DFT results

DFT-r2SCAN run on (10-1)-oriented LiCa6LaTi8O24 surface (Pm, No. 6) finished: surface formation energy = 1.2 J/m2
DFT-r2SCAN run on (100)-oriented MnFeRh2 surface (Fm-3m, No. 225) finished: surface formation energy = 2.4 J/m2
DFT-r2SCAN run on (0001)-oriented MgSn2WO6 surface (R3, No. 146) finished: surface formation energy = 0.0 J/m2
r²SCAN+rVV10 run on (011)-oriented Cs2NaTaSe4 surface (Fddd, No. 70) finished: surface formation energy = 0.2 J/m2
r²SCAN+rVV10 run on (101)-oriented Ra2P2S6 surface (P-1, No. 2) finished: surface formation energy = 0.3 J/m2
DFT-r2SCAN run on (110)-oriented Fe2AlSi surface (Fm-3m, No. 225) finished: surface formation energy = 1.9 J/m2
DFT-r2SCAN run on (-121)-oriented CdSn3O7 surface (P-1, No. 2) finished: surface formation energy = 1.1 J/m2
r²SCAN+rVV10 run on (01-11)-oriented KAuIn2SeS3 surface (P3m1, No. 156) finished: surface formation energy = 0.4 J/m2
DFT-r2SCAN run on (11-20)-oriented Ba3Ir2O9 surface (R-3c, No. 167) finished: surface formation energy = 0.6 J/m2
DFT-r2SCAN run on (001)-oriented SrCa(O2)(OH)2 surface (P2/m, No. 10) finished: surface formation energy = 0.1 J/m2
r²SCAN+rVV10 run on Na2Ca3Co8Ge8 (I4/mmm), (001) surface, no spin finished: surface formation energy = 0.4 J/m2
r²SCAN+rVV10 run on (100)-oriented BaLa2O4 surface (Fd-3m, No. 227) finished: surface formation energy = 1.0 J/m2
DFT-r2SCAN run on (20-1)-oriented Cs2SnTe3 surface (C2/m, No. 12) finished: surface formation energy = 0.1 J/m2
r²SCAN+rVV10 run on (010)-oriented Ni23Ge6Se4 surface (C222, No. 21) finished: surface formation energy = 0.4 J/m2
r²SCAN+rVV10 run on (11-21)-oriented Li3Ir surface (P-6m2, No. 187) finished: surface formation energy = 0.9 J/m2
DFT-r2SCAN run on (0001)-oriented Rb4Mo14N21 surface (P-6, No. 174) finished: surface formation energy = 0.6 J/m2